HSE06 ΔSCF on r2SCAN+rVV10 geometries run on amorphous SiO2 with 4.1 OH per nm², surface O atom (bonded to H and Si, and to In of the adsorbate; donating an H bond to O; 1.3 Å below the adsorbate-free surface's top heavy atom) beside intact adsorbed InMe3, coverage 0.69 per nm² (remark: its lab check passed, but had no case like this; one small patch, and a learned potential made the glass; the surface is metastable, as it has a lower form) finished: core-level O 1s binding energy (from the vacuum level of the adsorbate-free surface, calibrated to one measured line) = 538.79 eV, core-level O 1s binding-energy shift (relative to the substrate's own line) = 0.62 eV
PBE0-D3(BJ) on r2SCAN+rVV10 geometries run on H-free amorphous silicon oxycarbide with 9 at.% C (Si42C10O64 model), reaction Si-O + HF → Si-F + H-O of one molecule with one Si-O bond, one typical bond, r = 1.63 Å, θ(Si–O–Si) = 134°, nearest neighbors of attacked Si: 4 O, of leaving O: 2 Si (remark: not checked against measurements; the glass is a bond-switching model) finished: energy of the molecule beside the bond before it reacts (relative to the free gas and the empty glass) = -0.25 eV
PBEsol on r2SCAN geometries run on Si(100)(2×1) with H–Si–Si–H dimers after taking up 2.5 × 10¹⁴ HCl/cm², recoil ejection of Cl from the surface, 1.18 nm² slab at 0 K, outermost Cl launched along the outward normal, 1 bond to substrate Si (remark: the same calculation in r2SCAN missed its lab check on differences between elements' cohesive energies) finished: frozen-atom removal energy (to take neutral Cl far away with every atom frozen) = 4.78 eV
RPBE//rev-vdW-DF2 run on dissociation of adsorbed CH3NHCH2 into adsorbed CH3NHCH and H on the Al/Co-terminated CoAl(110) surface finished: activation barrier from the adsorbed reactant = 0.27 eV
HISS run on single N-for-O substitution in an amorphous InGaZnO4 model obtained by cooling at 3 K ps⁻¹, on O site, pre-defect bond distances to Ga/Zn/In = 1.82/1.91/2.07 Å (remark: a learned potential made the glass; not checked against measurements, and a related check on crystals missed; one site in one model) finished: transition level below conduction band (+1/-1) = 1.10 eV, transition level above valence band (+1/-1) = 2.40 eV
HSE06 on r2SCAN geometries run on amorphous In-Ga oxide (In:Ga = 2:1), O atom (neighbours Ga at 2.01 Å (which has 4 O), In at 2.08 Å (5 O), In at 2.22 Å (6 O), In at 2.31 Å (6 O); 3.12 Å from the defect) at an O vacancy (charge +1; the missing O was bonded to 2 In and 1 Ga; nearest metals Ga at 1.9 Å, In at 2.0 Å, In at 2.7 Å, In at 3.3 Å and In at 3.5 Å) (remark: not checked against measurements; a learned potential made the glass; it may ionize in a larger cell; this form is never the stable one in HSE06) finished: isotropic ¹⁷O hyperfine coupling = -45.2 MHz, principal ¹⁷O hyperfine value (smallest in size) = -35.9 MHz, principal ¹⁷O hyperfine value (middle in size) = -36.0 MHz, principal ¹⁷O hyperfine value (largest in size) = -63.7 MHz
rev-vdW-DF2 run on Ta(NH3) on N-terminated ε-TaN(10-11) (remark: this method missed its lab check) finished: formation energy (against Ta(s) and NH3(g)) = -0.08 eV
r2SCAN+rVV10 run on fluorinated alpha-Al2O3(0001), 10.2 F/nm², top Al atom (originally bonded to 3 F and 3 O) carrying 3 C2H5 (the surface has 3 F fewer), on a reconstructed surface, cell area 1.37 nm² (remark: a state may be metastable; the starting site has a lower form; the surface has many rebuilt forms, and lower ones may exist) finished: Bader charge of the Al atom = 2.41 e, total Bader charge of the ligands = -2.25 e, outward displacement of the Al atom = 0.58 Å, length of the Al atom's shortest bond to the surface = 1.85 Å, number of the Al atom's remaining bonds to the surface = 1
scalar-relativistic r2SCAN run on two-atom system of uncharged Ne and I in free space, energetically most favorable electronic state identified finished: highest occupied orbital energy (0.2 Å apart) = -2.69 eV, highest occupied orbital energy (0.25 Å apart) = -3.10 eV, highest occupied orbital energy (0.3 Å apart) = -3.95 eV, highest occupied orbital energy (0.35 Å apart) = -1.46 eV, highest occupied orbital energy (0.4 Å apart) = -1.70 eV, highest occupied orbital energy (0.45 Å apart) = -1.88 eV
DFT (r2SCAN) run on fluorite-type CoSi2 (Fm-3m), vacancy-assisted diffusion of substitutional Zr on Co sites, path: the lowest for long-range travel (remark: a rival form or path lies close; not checked against measurements) finished: lowest principal value of the saddle's elastic dipole less the ground state's orientation average (positive if it expands the crystal) = -4.6 eV, middle principal value of the saddle's elastic dipole less the ground state's orientation average (positive if it expands the crystal) = 4.0 eV, highest principal value of the saddle's elastic dipole less the ground state's orientation average (positive if it expands the crystal) = 8.0 eV
DFT (r2SCAN) run on monoclinic HfO2, Nb atom occupying a Hf lattice site next to an interstitial N atom, charge +4, C1 symmetry, local vibrational mode: the highest of 2 finished: share of the mode's kinetic energy (on the defect's N) = 0.72, share of the mode's kinetic energy (on an O 1.40 Å from the defect's N) = 0.12, share of the mode's kinetic energy (on an O 1.43 Å from the defect's N) = 0.08, share of the mode's kinetic energy (on an O 1.44 Å from the defect's N) = 0.07
DD-r2SCAN run on monoclinic ZrO2, S atom occupying an O lattice site, O site with 3 Zr ligands, mean bond length 2.09 Å, net spin moment 1 μB when the charge is +3 and 0 μB when it is +2, metastable geometry at charge +2 (remark: it has rearranged away from the named sites; one charge is never the lowest (negative U)) finished: transition level above valence band (+3/+2) = 1.41 eV, transition level below conduction band (+3/+2) = 4.60 eV
ωB97M-V//ωB97X-D3(BJ) run on anion dissociation (SnClI3⁻ → SnI3 + Cl⁻, gas phase) (remark: not checked against measurements) finished: dissociation energy at 0 K = 2.55 eV
DD-RSH-CAM run on cubic Y2O3 (Ia-3), Ce on Y's site, on the 8a site with 6 O neighbours at a mean 2.28 Å finished: distance from the Ce atom to its nearest neighbour, O (charge +1) = 2.24 Å, displacement of the Ce atom from the lattice site (charge +1) = 0.00 Å, distance from the Ce atom to its nearest neighbour, O (charge 0) = 2.37 Å, displacement of the Ce atom from the lattice site (charge 0) = 0.00 Å, distance from the Ce atom to its nearest neighbour, O (charge -1) = 2.37 Å, displacement of the Ce atom from the lattice site (charge -1) = 0.14 Å
LC-ωPBE-D3(BJ)/SMD//B3LYP-D4 run on SiF3-OB(OH)2 + H3O⁺ acid hydrolysis reaction in water (Si-O cleavage, borosilicate glass cluster model), 3 additional explicit water molecules, 1 M etchant, associative mechanism (remark: this method missed its lab check; a lower path may exist; probably too high, as the hydronium must stay beside the bond) finished: Gibbs energy barrier at 25 °C (largest rise from the reactants or any minimum reached first) = 68.9 kJ/mol, log10 of the Eyring rate per bond in s⁻¹ (25 °C, 1 mol/L of etchant) = 0.7
harmonic transition-state theory on r2SCAN+rVV10//rev-vdW-DF2 run on reaction Ru(dmbd)(CO)3* + O* → Ru(CO)3* + CH3C(CH2)C(CH2)(CH3)O* on Ru(0001) precovered with 5.0 O per nm², 1.59 nm² cell, dmbd: 2,3-dimethylbutadiene (remark: the same calculation in rev-vdW-DF2 missed its lab check on clean surfaces' barriers; only an estimate, as no saddle converged; may be too fast, as any rise to the separated fragments isn't counted) finished: log10 of the forward rate constant in s⁻¹ (200 °C, per site at unit coverages) = -23.2, log10 of the forward rate constant in s⁻¹ (300 °C, per site at unit coverages) = -16.4, log10 of the forward rate constant in s⁻¹ (400 °C, per site at unit coverages) = -11.5